Task: estimate the DFT (r2SCAN) result for Ag6InSb [P4/mmm].
Answer: R at λ = 450 nm 65 %, R at λ = 550 nm 61 %, R at λ = 633 nm 68 % and R at λ = 650 nm 69 %

Task: estimate the DFT (r2SCAN) result for WSb$_{2}$S [C2/m, No. 12].
Answer: R at λ = 450 nm 46 %, R at λ = 550 nm 45 %, R at λ = 633 nm 46 % and R at λ = 650 nm 46 %

Task: estimate the DFT (r2SCAN) result for Pd$_{6}$In$_{2}$Bi [P$\bar{6}$2m, No. 189].
Answer: R at λ = 450 nm 51 %, R at λ = 550 nm 60 %, R at λ = 633 nm 61 % and R at λ = 650 nm 61 %

Q: What does DFT (r2SCAN) give for DyCd$_{2}$ [P6/mmm, No. 191]?
A: The R at λ = 450 nm is 42 %, the R at λ = 550 nm is 46 %, the R at λ = 633 nm is 58 % and the R at λ = 650 nm is 59 %.

Task: estimate the DFT (r2SCAN) result for silver subfluoride (Ag2F) [P-3m1].
Answer: R at λ = 450 nm 20 %, R at λ = 550 nm 14 %, R at λ = 633 nm 65 % and R at λ = 650 nm 66 %

Task: estimate the DFT (r2SCAN) result for Y5Se4S [I4/mmm].
Answer: R at λ = 450 nm 25 %, R at λ = 550 nm 61 %, R at λ = 633 nm 74 % and R at λ = 650 nm 75 %

Q: What does DFT (r2SCAN) give for PrRhGe [Pnma]?
A: The R at λ = 450 nm is 45 %, the R at λ = 550 nm is 49 %, the R at λ = 633 nm is 43 % and the R at λ = 650 nm is 44 %.

Task: estimate the DFT (r2SCAN) result for MgRh$_{2}$ZnGa$_{2}$ [P$\bar{3}$m1, No. 164].
Answer: R at λ = 450 nm 43 %, R at λ = 550 nm 49 %, R at λ = 633 nm 48 % and R at λ = 650 nm 49 %

Task: estimate the DFT (r2SCAN) result for Au$_{8}$Sn$_{2}$Bi [C2/m, No. 12].
Answer: R at λ = 450 nm 67 %, R at λ = 550 nm 72 %, R at λ = 633 nm 75 % and R at λ = 650 nm 76 %

Q: What does DFT (r2SCAN) give for RhCu2Sn4 [R-3m]?
A: The R at λ = 450 nm is 68 %, the R at λ = 550 nm is 60 %, the R at λ = 633 nm is 62 % and the R at λ = 650 nm is 63 %.

Q: What does DFT (r2SCAN) give for Ti$_{3}$Zn$_{2}$In [P4/mmm, No. 123]?
A: The R at λ = 450 nm is 51 %, the R at λ = 550 nm is 51 %, the R at λ = 633 nm is 53 % and the R at λ = 650 nm is 53 %.

Q: What does DFT (r2SCAN) give for Ti$_{2}$MnCu [P4/mmm, No. 123]?
A: The R at λ = 450 nm is 57 %, the R at λ = 550 nm is 51 %, the R at λ = 633 nm is 51 % and the R at λ = 650 nm is 52 %.

Q: What does DFT (r2SCAN) give for Sc2NiSi [P21/m]?
A: The R at λ = 450 nm is 48 %, the R at λ = 550 nm is 50 %, the R at λ = 633 nm is 53 % and the R at λ = 650 nm is 54 %.

Q: What does DFT (r2SCAN) give for Ca$_{6}$In$_{2}$N [Fm$\bar{3}$m, No. 225]?
A: The R at λ = 450 nm is 40 %, the R at λ = 550 nm is 48 %, the R at λ = 633 nm is 46 % and the R at λ = 650 nm is 46 %.

Q: What does DFT (r2SCAN) give for Hf3Ru3Ge2Si [P-62m]?
A: The R at λ = 450 nm is 49 %, the R at λ = 550 nm is 51 %, the R at λ = 633 nm is 50 % and the R at λ = 650 nm is 49 %.

Q: What does DFT (r2SCAN) give for Y$_{3}$AgIn$_{2}$ [P4/mmm, No. 123]?
A: The R at λ = 450 nm is 57 %, the R at λ = 550 nm is 56 %, the R at λ = 633 nm is 57 % and the R at λ = 650 nm is 56 %.